Within DFT (PBEsol), the (11-20) surface of Mn2Fe5Co (R3m) (3.6 Å film) (remark: doubtful) is found to have a mean distance to the nearest neighbour of 2.327 Å, a distance between the film's outermost nuclei of 2.773 Å and a shortest distance between two atoms of 2.243 Å.

Lu incorporated on the Sn sublattice in pyrite-type tin(IV) oxide (Pa-3) (1 out of 8) was studied in r2SCAN meta-GGA, where its lattice constant a equals 5.142 Å, its mean distance from the doped site to its 6 nearest neighbours equals 2.211 Å and its change in volume per atom equals 2.408 %.

Within r2SCAN meta-GGA, a neutral Si-on-Sn antisite (site 1 of 3) in Sn3Si5 (Pmm2) (32-atom cell) is found to have a mean outward shift of the defect site's first shell of neighbours of -0.167 Å and a largest shift of a host atom of 0.170 Å.

YZrCu4Si4 (P4/mmm) was studied in HSE06 hybrid DFT, where its energy of formation equals -0.55 eV per atom.

Within HSE06 hybrid DFT, Ru substituting for Ir in BaIrNiSi2 (I-4m2) (1 in 5) is found to have a density of states within about 0.4 eV of the Fermi level of 0.372 states/eV per atom.

HfCo2Ga (P6_3/mmc) was studied in DFT (PBEsol), where its elastic constant C33 equals 262.3 GPa, its elastic constant C44 equals 66.74 GPa and its Poisson's ratio (Hill average) equals 0.336.

Within r2SCAN meta-GGA, In4AlP3Sb2 (I-4m2) is found to have a computed band gap of 0.63 eV.

Nb2VB6 (R-3m) was studied in r2SCAN meta-GGA, where its density of states within about 0.4 eV of the Fermi level equals 0.404 states/eV per atom and its energy of mixing from VB2 and NbB2 in the P6/mmm structure equals 29.68 meV/atom.

Ru3Co2Ni2 (R-3m) was studied in MACE-MPA-0 (machine-learned potential), where its energy of formation equals 0.17 eV per atom.

Within DFT (PBEsol), InGa4AsSb4(100) surface (Imm2) (6.5 Å thick film) is found to have a surface energy of 0.57 J/m².

Within r²SCAN+SOC, La2Rh2In (P4/mbm) is found to have a volume of 23.4 Å³ per atom.

AuIn(10-10) surface (P6_3/mmc) (14.9 Å thick film) was studied in r²SCAN+SOC, where its computed band gap equals 0.00 eV. Experiment gives bulk AuIn (phase not stated) a band gap of 0 eV (a metal, no gap).

Within TASK, CrIr(110) surface (P4/mmm) (16.8 Å thick film) (remark: doubtful: the run may have ended in a false, metastable or unconverged electronic or spin state) is found to have a work function of 4.44 eV.

Within HISS, Cs2AuMnBr6(100) surface (I4/mmm) (3.9 Å thick film) is found to have an ionization potential of 7.15 eV.

Within r2SCAN meta-GGA, Pt2I3Br2Cl (P1) is found to have a density of 6.312 g/cm³, a mean distance to the nearest neighbour of 2.504 Å, a lattice constant a of 6.715 Å, a lattice constant b of 6.795 Å, a lattice constant c of 12.96 Å and a mean distance from I to its 2 nearest neighbours of 2.772 Å.

Within DFT (PBEsol), a thin film exposing the (100) face of CaCo2Si2 (thickness ≈ 10 Å, Zn substituted for the outermost Co) is found to have a density of states within about 0.2 eV of the Fermi level of 0.598 states/eV per atom.

Within r2SCAN meta-GGA, Ca incorporated on the Ba sublattice (10-fold site) in Ba2GeBi2 (C2/m) (1 out of 12) is found to have a lattice constant a of 12.95 Å, a lattice constant b of 4.591 Å, a lattice constant c of 13.44 Å, a mean distance from the doped site to its 10 nearest neighbours of 3.707 Å and a change in volume per atom of -1.256 %.

Ni2CuAl(100) surface (I4/mmm) (9.3 Å thick film) was studied in DFT-LDA, where its work function equals 4.92 eV.

Within DFT (PBEsol), TiTaNbC3 (P3m1) is found to have a density of states within about 0.4 eV of the Fermi level of 0.318 states/eV per atom.

Ba2Sr2PdAu3 (Pmm2) was studied in r2SCAN meta-GGA, where its lattice constant a equals 4.398 Å, its lattice constant b equals 4.741 Å, its lattice constant c equals 11.90 Å, its density equals 7.679 g/cm³, its mean distance to the nearest neighbour equals 3.132 Å and its mean distance from Sr to its 7 nearest neighbours equals 3.329 Å.

Within r²SCAN+D3(BJ), Hf2TaS5Te (Cm) is found to have a mean spacing of the layers of 6.184 Å.

Ga incorporated on the Al sublattice in Sc3AlO (Pm-3m) (1 out of 8) was studied in HSE06 hybrid DFT, where its density of states within about 0.4 eV of the Fermi level equals 0.550 states/eV per atom.

Within EAM (force field), Pt3Au2 (R-3m) is found to have a volume of 16.7 Å³ per atom.

The (010) surface of Ti3C2N (Immm) (6.4 Å film) was studied in DFT (PBEsol), where its surface energy equals 1.74 J/m².

Within HSE06 hybrid DFT, the (100) surface of Pt4Cu3Sn (I4/mmm) (4.0 Å film) (remark: doubtful: it includes the strain energy of another functional's geometry) is found to have a surface energy of 1.66 J/m².

Within r2SCAN meta-GGA, Hf4SnC2Se(11-20) surface (P-6m2) (8.4 Å thick film) is found to have a work function of 3.70 eV.

ordered Zr0.25Ti0.75N (I4/mmm) was studied in r2SCAN meta-GGA, where its lattice constant a equals 4.343 Å and its lattice constant c equals 8.664 Å.

Ba8Au2P (C2/m) was studied in mTASK, where its density of states within about 0.4 eV of the Fermi level equals 0.751 states/eV per atom.

Within r²SCAN+rVV10, scandium nickel borocarbide(100) surface (I4/mmm) (5.0 Å thick film) is found to have a surface energy of 2.82 J/m².

ordered Sc0.8Ga0.2N(010) surface (Immm) (8.9 Å thick film) was studied in r2SCAN meta-GGA, where its ionization potential equals 3.96 eV.

Within r2SCAN meta-GGA, V substituting for Fe (12-fold site) in Fe6Ga2N (P4/mmm) (1 in 24) (remark: doubtful) is found to have a density of states within about 0.4 eV of the Fermi level of 0.557 states/eV per atom, a spin polarisation near the Fermi level of -43.35 %, a net spin moment of the cell of 54.14 μB and a largest spin moment on one atom of 2.776 μB.

A neutral H vacancy (site 1 of 2) in RbH4VO2F4 (C2/c) (24 atoms per supercell) was studied in MS-PBEl, where its net spin moment of the cell equals 3 μB and its largest spin moment on one atom equals 1.869 μB.